Q: What does HSE06@PBE give for hexagonal La2O3 (0001) (P-3m1, No. 164) (film 6.2 angstroms in thickness)?
A: The calculated minimum direct energy gap is 5.468 eV.
Measurements on La2O3 (C-form, Ia-3) find an optical gap of 5.6 eV (film, onset of strong absorption, UV absorption edge).

Task: estimate the DFT (r2SCAN) result for MgGeP2 (Pna21).
Answer: calculated minimum direct energy gap 1.926 eV
Measurements on MgGeP2 (sphalerite, F-43m) find a band gap of 2.0 eV.